{"compound": "zinc-blende MgSe", "space_group": "F-43m", "system": "+2.4% biaxial strain in the (111) plane", "method": "TM", "energy relative to the unstrained cell [meV/atom]": 7.882, "mean in-plane stress, positive in tension [GPa]": 2.010}
{"compound": "alpha-W₂C", "space_group": "P-3m1, #164", "method": "DFT (PBEsol)", "resistivity times mean free path, ρλ (in the basal plane) [10⁻¹⁶ Ω m²]": 8.299, "resistivity times mean free path, ρλ (along c) [10⁻¹⁶ Ω m²]": 5.777}
{"compound": "BaCuSn", "space_group": "P-6m2", "method": "DFT (PBEsol)", "energy of formation [eV/atom]": -0.4}
{"compound": "Sn₃Si₂Ge", "space_group": "Cm, #8", "method": "HISS", "calculated band gap [eV]": 1.0}
{"compound": "KRbH₂F₄", "space_group": "I422, #97", "system": "pressure: 8 GPa", "method": "PBE0", "volume [Å³/atom]": 12}
{"compound": "ScZrAl₄", "space_group": "F-43m, #216", "method": "hybrid DFT (HSE06)", "volume [Å³/atom]": 18}
{"compound": "MgTiGa2", "space_group": "P4/mmm", "system": "-0.8% uniaxial strain along [001]", "method": "hybrid DFT (HSE06)", "calculated band gap [eV]": 0.0}
{"compound": "K₃F₂Br", "space_group": "Immm, #71", "method": "DD-r2SCANH", "calculated smallest direct gap [eV]": 8.446}
{"compound": "ZnAt2", "space_group": "P-3m1", "method": "rVV10", "volume [Å³/atom]": 36}
{"compound": "Ta₂W₂Ti", "space_group": "P-1, #2", "method": "PBEsol+DMFT", "largest lasting moment of a d shell in the paramagnet [μB]": 0.190, "largest instantaneous moment of a d shell [μB]": 1.612, "mass enhancement of the quasiparticles": 1.066}
{"compound": "Mo₃Rh", "space_group": "Pm-3n, #223", "method": "DFT (PBEsol)", "bulk modulus [GPa]": 285}
{"compound": "CsYTe₂", "space_group": "P-3m1, #164", "method": "DFT (PBEsol)", "remark": "without LO-TO splitting", "top optical phonon [cm-1]": 179}